DFT results

Calculations on AgCd<sub>3</sub>Cl<sub>8</sub> (C2/m) with r2SCAN+rVV10 yield an electrons per atom (filled shells, Ag 4d) of 9.5, a band centre from the valence band top (filled shells, Ag 4d) of -3.17 eV, an electrons per atom (filled shells, Cd 4d) of 10, a band centre from the valence band top (filled shells, Cd 4d) of -7.16 eV, an electrons per atom (filled shells, Cl 3p) of 5.6 and a band centre from the valence band top (filled shells, Cl 3p) of -2.23 eV.

Calculations on Bi<sub>3</sub>AlTe<sub>6</sub> (Cmc2<sub>1</sub>) with r2SCAN+rVV10 yield an electrons per atom (filled shells, Bi 6s) of 2.0, a band centre from the valence band top (filled shells, Bi 6s) of -10.77 eV, an electrons per atom (filled shells, Bi 6p) of 2.5, an electrons per atom (filled shells, Al 3p) of 1.9, an electrons per atom (filled shells, Te 5s) of 1.8 and a band centre from the valence band top (filled shells, Te 5s) of -10.65 eV.

Calculations on ZnTiAs<sub>2</sub>O<sub>6</sub> (Cm) with DFT-r2SCAN yield an electrons per atom (filled shells, Zn 3d) of 9.9, a band centre from the valence band top (filled shells, Zn 3d) of -4.25 eV, an electrons per atom (filled shells, Ti 3d) of 1.9, a band centre from the valence band top (filled shells, Ti 3d) of -3.29 eV, an electrons per atom (filled shells, As 4s) of 1.4 and a band centre from the valence band top (filled shells, As 4s) of -6.40 eV.

Calculations on Np<sub>3</sub>CmO<sub>8</sub> (P-1) with r2SCAN+U yield an electrons per atom (filled shells, Np 6d) of 1.4, a band centre from the valence band top (filled shells, Np 6d) of -4.56 eV, an electrons per atom (filled shells, Np 5f) of 3.7, a band centre from the valence band top (filled shells, Np 5f) of -1.56 eV, an electrons per atom (filled shells, Cm 6d) of 1.1 and a band centre from the valence band top (filled shells, Cm 6d) of -3.87 eV.

With DFT-r2SCAN, we obtain for WP2 (C2/m) an electrons per atom (filled shells, W 5d) of 5.2, a band centre from the Fermi level (filled shells, W 5d) of -3.81 eV, an electrons per atom (filled shells, P 3p) of 3.4 and a band centre from the Fermi level (filled shells, P 3p) of -4.95 eV.

Calculations on RbTlAg2Cl6 (R3) with r2SCAN+rVV10 yield an electrons per atom (filled shells, Rb 4p) of 6.0, a band centre from the valence band top (filled shells, Rb 4p) of -9.82 eV, an electrons per atom (filled shells, Tl 6s) of 1.1, a band centre from the valence band top (filled shells, Tl 6s) of -6.89 eV, an electrons per atom (filled shells, Tl 6p) of 1.3 and an electrons per atom (filled shells, Ag 4d) of 9.9.

Calculations on Fr<sub>2</sub>PbI<sub>2</sub>Cl<sub>2</sub> (I4/mmm) with r2SCAN+rVV10 yield an electrons per atom (filled shells, Pb 6s) of 2.0, a band centre from the valence band top (filled shells, Pb 6s) of -6.66 eV, an electrons per atom (filled shells, Pb 6p) of 1.4, an electrons per atom (filled shells, I 5p) of 5.6, a band centre from the valence band top (filled shells, I 5p) of -1.03 eV and an electrons per atom (filled shells, Cl 3p) of 5.6.

Calculations on Ba<sub>2</sub>(HF)<sub>3</sub>(AsF<sub>6</sub>)(BF<sub>4</sub>)<sub>2</sub>F (P6<sub>3</sub>/mmc) with DFT-r2SCAN yield an electrons per atom (filled shells, As 4p) of 0.9, a band centre from the valence band top (filled shells, As 4p) of -5.02 eV, an electrons per atom (filled shells, H 1s) of 0.3, a band centre from the valence band top (filled shells, H 1s) of -5.24 eV, an electrons per atom (filled shells, F 2p) of 5.6 and a band centre from the valence band top (filled shells, F 2p) of -1.88 eV.

With DFT-r2SCAN, we obtain for LaNiPdSnAs (P4/nmm) an electrons per atom (filled shells, La 5d) of 2.2, a band centre from the Fermi level (filled shells, La 5d) of -2.64 eV, an electrons per atom (filled shells, La 4f) of 0.2, a band centre from the Fermi level (filled shells, La 4f) of -1.89 eV, an electrons per atom (filled shells, Ni 3d) of 8.9 and a band centre from the Fermi level (filled shells, Ni 3d) of -2.06 eV.

With r2SCAN+rVV10, we obtain for Pu<sub>2</sub>OBr<sub>8</sub> (Immm) an electrons per atom (filled shells, Pu 6d) of 1.8, a band centre from the valence band top (filled shells, Pu 6d) of -2.47 eV, an electrons per atom (filled shells, Pu 5f) of 4.9, a band centre from the valence band top (filled shells, Pu 5f) of -1.42 eV, an electrons per atom (filled shells, O 2p) of 4.4 and a band centre from the valence band top (filled shells, O 2p) of -3.58 eV.

Calculations on C<sub>10</sub>H<sub>10</sub>O<sub>6</sub> (P-1) with r2SCAN+rVV10 yield an electrons per atom (filled shells, C 2p) of 2.5, a band centre from the valence band top (filled shells, C 2p) of -5.45 eV, an electrons per atom (filled shells, H 1s) of 0.6, a band centre from the valence band top (filled shells, H 1s) of -6.22 eV, an electrons per atom (filled shells, O 2p) of 4.5 and a band centre from the valence band top (filled shells, O 2p) of -4.88 eV.

Calculations on La<sub>2</sub>YSc (C2/m) with DFT-r2SCAN yield an electrons per atom (filled shells, La 5d) of 2.6, a band centre from the Fermi level (filled shells, La 5d) of -1.08 eV, an electrons per atom (filled shells, La 4f) of 0.1, a band centre from the Fermi level (filled shells, La 4f) of -0.59 eV, an electrons per atom (filled shells, Y 4d) of 2.0 and a band centre from the Fermi level (filled shells, Y 4d) of -0.91 eV.

Calculations on K7Au3O2 (I4/mmm) with DFT-r2SCAN yield an electrons per atom (filled shells, K 3p) of 6.0, a band centre from the valence band top (filled shells, K 3p) of -13.92 eV, an electrons per atom (filled shells, Au 5d) of 9.9, a band centre from the valence band top (filled shells, Au 5d) of -3.22 eV, an electrons per atom (filled shells, O 2p) of 5.4 and a band centre from the valence band top (filled shells, O 2p) of -0.44 eV.

With DFT-r2SCAN, we obtain for MgHfPd<sub>3</sub> (Cm) an electrons per atom (filled shells, Hf 5d) of 2.9, a band centre from the Fermi level (filled shells, Hf 5d) of -2.70 eV, an electrons per atom (filled shells, Pd 4d) of 9.4 and a band centre from the Fermi level (filled shells, Pd 4d) of -3.21 eV.

Calculations on La<sub>2</sub>PdPt (P2<sub>1</sub>/m) with DFT-r2SCAN yield an electrons per atom (filled shells, La 5d) of 2.1, a band centre from the Fermi level (filled shells, La 5d) of -2.44 eV, an electrons per atom (filled shells, La 4f) of 0.2, a band centre from the Fermi level (filled shells, La 4f) of -2.44 eV, an electrons per atom (filled shells, Pd 4d) of 9.2 and a band centre from the Fermi level (filled shells, Pd 4d) of -3.31 eV.

With r2SCAN+rVV10, we obtain for C<sub>4</sub>H<sub>6</sub>FKN<sub>2</sub>O<sub>6</sub>S (P-1) an electrons per atom (filled shells, K 3p) of 6.0, a band centre from the valence band top (filled shells, K 3p) of -10.67 eV, an electrons per atom (filled shells, C 2p) of 2.2, a band centre from the valence band top (filled shells, C 2p) of -5.87 eV, an electrons per atom (filled shells, O 2p) of 4.8 and a band centre from the valence band top (filled shells, O 2p) of -2.69 eV.